DFT results

According to r2SCAN+D3(BJ), rhombohedral ordered In$_{0.75}$Ga$_{0.25}$Se$_{0.75}$S$_{0.25}$ [R3m] has an electron effective mass m* of 0.13 m0. At the MS1 level, orthorhombic TiSi$_3$C$_4$ [Pmm2] shows an electron effective mass m* of 0.49 m0. According to EV93, La2GeCN4F2 [C2/m] has an electron effective mass m* of 1.07 m0. According to DFT-LDA, trigonal CaBi$_2$O$_6$ [P-31m] has an electron effective mass m* of 0.32 m0. At the r2SCAN+D3(BJ) level, monoclinic ordered ScAl$_{0.5}$In$_{0.5}$O$_3$ [P2$_1$/c] shows an electron effective mass m* of 0.73 m0. At the GGA-PBEsol level, tetragonal K$_2$H$_2$S [I4/mmm] shows an electron effective mass m* of 0.55 m0. At the DFT-LDA level, cubic LiTaOsSn [F-43m] shows an electron effective mass m* of 0.40 m0. According to DFT-LDA, cubic barium aluminum niobate [Fm-3m] (remark: doubtful) has an electron effective mass m* of 0.92 m0. According to r2SCAN meta-GGA, tetragonal BaAg$_2$Cl$_8$ [I422] has an electron effective mass m* of 0.97 m0. At the r2SCAN meta-GGA level, monoclinic ZnHgWO$_4$ [Cc] shows an electron effective mass m* of 0.71 m0. At the GGA-PBEsol level, YAgOS [R-3m] shows an electron effective mass m* of 0.38 m0. At the r2SCAN meta-GGA level, tetragonal MgAu$_2$O$_4$ [I4$_1$/a] (remark: doubtful: two programs disagree under PBEsol) shows an electron effective mass m* of 3.84 m0.